Calculated properties

Task: estimate the DFT (PBEsol) result for the band of the bend of OH bonded to Si (mixed with the Si-O stretch of OH bonded to Si; 2 modes per cell) at the reacting site after the step O-H* + SiH3(NiPr2) → O-SiH3* + HNiPr2 on alpha-cristobalite SiO2 (101) surface carrying 4.9 × 10¹⁴ single silanols/cm² (slab model with a cell area of 1.6 nm²) (remark: not checked against measurements; another conformer than in r2SCAN+rVV10; the product may have lower forms).
Answer: infrared intensity per cell for polarization perpendicular to the surface 100 km/mol